With DFT-r2SCAN, we obtain for tetragonal Ni₃CuZn₂ [P4/mmm, tetragonal] a mean net atomic charge of Ni from Bader analysis of -0.16 e, a mean net atomic charge of Cu from Bader analysis of 0.00 e and a mean net atomic charge of Zn from Bader analysis of 0.24 e.
With DFT-r2SCAN, we obtain for tetragonal CrRh₆Ga [P4/mmm, tetragonal] a size of the Ga NMR quadrupolar coupling C_Q of 2.35 MHz and a highest-frequency Ga NQR line of 1.17 MHz.
Calculations on Ba3OSeS [P21/m] with r2SCAN+rVV10 yield an E above hull of 104 meV per atom, an E_coh of 5.01 eV per atom and a mass density of 4.43 g/cm³.
With r2SCAN+rVV10, we obtain for LiPbPuBr6 [P-31c] a spontaneous magnetization of 0.20 T.
Calculations on orthorhombic Y₇Co₂Te₂ [Imm2, orthorhombic] with DFT-r2SCAN yield a total magnetic moment per atom of 0.00 μB per atom.
Calculations on V3W3Al2 [Pmm2] with DFT-r2SCAN yield a mean net atomic charge of V from Bader analysis of 0.56 e, a mean net atomic charge of W from Bader analysis of -1.31 e and a mean net atomic charge of Al from Bader analysis of 1.13 e.
With DFT-r2SCAN, we obtain for BaPd2SnSb [P4/nmm] a volume-specific absorption cross-section σ_abs/V of a small sphere in H₂O (400–700 nm) of 32 μm²/μm³ and a volume-specific absorption cross-section σ_abs/V of a small sphere in H₂O (700–1350 nm) of 6.6 μm²/μm³.
With DFT-r2SCAN, we obtain for tetragonal K(IF₅)₂(HF₂) [I4/mcm, tetragonal] a size of the H NMR quadrupolar coupling C_Q of 0.059 MHz, a highest-frequency H NQR line of 0.044 MHz, a principal EFG component V_zz at the I site of -40.7 ×10²¹ V/m², an iodine electric field gradient (EFG) asymmetry parameter of 0.05, a size of the I NMR quadrupolar coupling C_Q of 677 MHz and a highest-frequency I NQR line of 203 MHz.